Formula	Space group	Case	Method	Density of states within about 0.2 eV of the Fermi level [states/eV per atom]
TaNb	Cmmm	(010) surface, 4.6 Å film	DFT-r2SCAN	1.353
W6Mo	R-3	(11-20)-oriented surface, 11.9 Å thick film	DFT-PBE	0.681